The etch step (*O)3SiF + H2O(g) → (*O)2SiF(OH) + *OH (H2O breaking the Si-O back bond) on amorphous SiO₂ with an OH coverage of 4.1 nm⁻² (initial bond lengths at one Si site: Si–F 1.59 Å, Si–O 1.60, 1.63, 1.63 Å, cell area 1.45 nm²) was studied in ωB97M-V//r2SCAN+rVV10 with a CCSD(T) cluster correction (remark: r2SCAN+rVV10 missed its lab check on barriers; one patch of a glass that a learned potential made; one site of one small amorphous model; the reference surface relaxed to a lower form; the surface is metastable, as it has a lower form), where its activation barrier relative to the adsorbed state equals 1.61 eV, its transition state energy with respect to the separated reactants equals 0.89 eV and its backward reaction barrier equals 2.02 eV.
Within rev-vdW-DF2//r2SCAN+rVV10, the reaction SiH2Cl2(g) → SiHCl2* + H* (dissociative adsorption) at the two atoms of one dimer (bare Si and bare Si) on clean Si(001)-2×1, strained by −3.0% in its plane (2.22 nm² cell) (remark: r2SCAN+rVV10 missed its lab check on barriers) is found to have an activation barrier relative to the adsorbed state of 0.35 eV, an ETS relative to separated reactants of -0.12 eV, a backward reaction barrier of 2.01 eV and a ΔE‡_overall, largest rise from any state to a subsequent one of 0.35 eV.
The reaction N-H* + Mo(NtBu)2(NMe2)2 → N-Mo(NtBu)2(NMe2)* + HNMe2 (Mo(NtBu)2(NMe2)2 = bis(tert-butylimido)bis(dimethylamido)molybdenum) at a full inhibitor layer of acetic acid (bound by AcOH + NH2* → C2H3O2* + NH3; 4.3 per nm²) on amorphous Si₃N₄ with surface densities of 4.3 NH₂ and 4.3 NH per nm² (simulation cell cross-section 1.16 nm²) was studied in r2SCAN+rVV10 (remark: not checked against measurements; an unconfirmed saddle; crowded by its periodic images; its edge-sharing tetrahedra may be unusually reactive; one patch of a glass that a learned potential made; the slab has a lower form), where its activation energy from the adsorbed state equals 2.17 eV.
The reaction Ge-H* + aniline → Ge-NHPh* + H2 on dimerized (100) face of Si₀.₅Ge₀.₅ (2×1 reconstruction, every dimer atom singly H-terminated) (simulation cell cross-section 1.22 nm²) was studied in r2SCAN+rVV10 (remark: this method missed its lab check on barriers; from a constrained structure, not a true saddle; one random arrangement of the alloy), where its activation energy from the adsorbed state equals 2.04 eV and its ETS relative to the separated reactants equals 1.64 eV.
Within rev-vdW-DF2//r2SCAN+rVV10, the reaction [C4H9O3P]H* + Ru(EtCp)(dmpd) → [C4H9O3P]Ru(EtCp)* + Hdmpd (Ru(EtCp)(dmpd) = (2,4-dimethylpentadienyl)(ethylcyclopentadienyl)ruthenium) at a full inhibitor layer of butylphosphonic acid (bound by BuPO3H2 → PC4H10O3* + ½ H2; 5.6 per nm²) on clean TiN(100) (simulation cell cross-section 1.78 nm²) (remark: not checked against measurements; from a constrained structure, not a true saddle; its electronic state is in doubt) is found to have an activation energy from the adsorbed state of 8.98 eV.
Within rev-vdW-DF2//r2SCAN+rVV10, the etch step *AlF2 + HF(g) → *AlF2-F + H (on 1 N) (HF splitting its H-F bond) on AlN(0001), with three F for every four top Al atoms (1.00 nm² cell) (remark: not checked against measurements; the polar slab has an unscreened field) is found to have an activation barrier relative to the adsorbed reactants of 1.23 eV and a TS energy relative to isolated reactants of -0.19 eV.
Within rev-vdW-DF2//r2SCAN+rVV10, the etch step CH3F(g) → CH3 (on 1 O) + F (on 1 Hf) (CH3F breaking its C-F bond) on a-HfO₂ surface, no adsorbates (1.19 nm^2 surface supercell) (remark: not checked against measurements; one patch of a glass that a learned potential made) is found to have an activation barrier relative to the adsorbed state of 1.02 eV, a transition state energy with respect to the separated reactants of 0.13 eV and a backward reaction barrier of 1.85 eV.